First-principles data

Within rev-vdW-DF2, TiBr₄ adsorbed on the H-precovered Si-terminated C54-TiSi₂(111) surface (17.6 H/nm²) (periodic surface cell of 1.36 square nanometres) (remark: the surface itself rearranges; an adsorbed state may be short-lived; the layer has a lower arrangement that the search missed; the search may have missed a lower arrangement of the layer; may include a further rebuilding of the surface) is found to have a q_Bader(ads) of -0.07 e, an adsorption-induced work function change of 0.36 eV and a highest unscaled harmonic adsorbate frequency ω_max of 362 1/cm.
Within DFT (PBEsol), the band of the skeletal bend at N bonded to two C and two Mo (mixed with the rock of CH3 bonded to N; symmetric Mo-N stretch of N bonded to two C and two Mo; one mode per cell) at the reacting site before the step NMe2* → MeN=CH2* + H* (earlier: NMe2 is adsorbed alone) on bare Mo(110) (1.1 nm² cell) (remark: not checked against measurements) is found to have an I_IR per cell (E ⊥ surface) of 0.0 km/mol.